Task: estimate the the RPA on formation and cohesion (on PBEsol's orbitals) result for Li2Cu4AlSi (P4/mmm).
Answer: formation energy by the RPA -0.20 eV per atom and cohesive energy by the RPA 3.12 eV per atom

Q: What does DFT-r2SCAN give for InAu3Na2 (R-3m)?
A: The volume is 21.2 Å³ per atom.

Task: estimate the DFT-HSE06 result for TlBa2TaO6 (I4/m).
Answer: calculated band gap 3.78 eV

Q: What does DFT-PBE give for CuScSb (P63mc)?
A: The volume is 19.2 Å³ per atom.

Task: estimate the r2SCAN+rVV10 result for AuAgBaTe2 (Pnma).
Answer: bulk modulus 44 GPa

Task: estimate the r2SCAN+U result for TiCrF6 (I4/mmm).
Answer: calculated band gap 0.48 eV

Q: What does r2SCAN+rVV10 give for 1T-VSeS (remark: the magnetic order is undecided)?
A: The net magnetic moment is 0.35 μB per atom.

Q: What does DFT-r2SCAN give for ZnBa2P2 (Ibam)?
A: The density is 4.65 g/cm³, the energy above competing phases is -53 meV/atom and the cohesive energy is 3.57 eV/atom.

Task: estimate the DFT-PBE result for PtV2 (Pnma) (no spin).
Answer: formation energy -0.27 eV per atom

Task: estimate the DFT-r2SCAN result for galenobismutite (Bi2PbS4).
Answer: electronic permittivity by r2SCAN 13.31

Q: What does PBE0 give for InLiK2F6 (R3)?
A: The net magnetic moment is 0.00 μB per atom.

Q: What does DFT-r2SCAN give for Pt5EuH4 (Cmmm) (remark: the magnetic order is undecided)?
A: The net magnetic moment is 0.69 μB per atom.